DFT results

formula; symmetry; case; theory; remark; result
HgSO4; Pmn21; electrons; HSE06 with spin–orbit coupling; -; "Seebeck coefficient S at T = 600 K and doping concentration 1e+18 cm⁻³ -465 uV/K; Seebeck coefficient S at T = 600 K and doping concentration 1e+19 cm⁻³ -271 uV/K; Seebeck coefficient S at T = 600 K and doping concentration 1e+20 cm⁻³ -105 uV/K"
PtBaF; R-3m; n-type carriers; r²SCAN with spin–orbit coupling; The undoped crystal's own electrons and holes change the coefficient by 10 μV/K or more up to 10¹⁸ per cm³ at 600 K and up to 10¹⁹ at 900 K, and the second set's often at heavier doping and lower temperature too. Those values hang on the gap, and on giving electrons and holes the same relaxation time. r2SCAN usually makes a gap too narrow. HSE06 gives these bands a gap of 0.75 eV; "Seebeck coefficient S at T = 600 K and doping concentration 1e+18 cm⁻³ -327 uV/K; Seebeck coefficient S at T = 600 K and doping concentration 1e+19 cm⁻³ -257 uV/K; Seebeck coefficient S at T = 600 K and doping concentration 1e+20 cm⁻³ -100 uV/K"
Ca2BO3Cl; P21/c; n-type carriers; r²SCAN with spin–orbit coupling; -; "Seebeck coefficient S at T = 600 K and doping concentration 1e+18 cm⁻³ -497 uV/K; Seebeck coefficient S at T = 600 K and doping concentration 1e+19 cm⁻³ -301 uV/K; Seebeck coefficient S at T = 600 K and doping concentration 1e+20 cm⁻³ -127 uV/K; Seebeck coefficient S at T = 600 K and doping concentration 1e+21 cm⁻³ -60 uV/K"
2H-WTe2; -; hole carriers; r²SCAN with spin–orbit coupling; The undoped crystal's own electrons and holes change the coefficient by 10 μV/K or more up to 10¹⁹ per cm³ at 900 K, and the second set's often at heavier doping and lower temperature too. Those values hang on the gap, and on giving electrons and holes the same relaxation time. r2SCAN usually makes a gap too narrow. HSE06 gives these bands a gap of 0.98 eV; "Seebeck coefficient S at T = 600 K and doping concentration 1e+18 cm⁻³ 578 uV/K; Seebeck coefficient S at T = 600 K and doping concentration 1e+19 cm⁻³ 389 uV/K; Seebeck coefficient S at T = 600 K and doping concentration 1e+20 cm⁻³ 203 uV/K; Seebeck coefficient S at T = 600 K and doping concentration 1e+21 cm⁻³ 69 uV/K"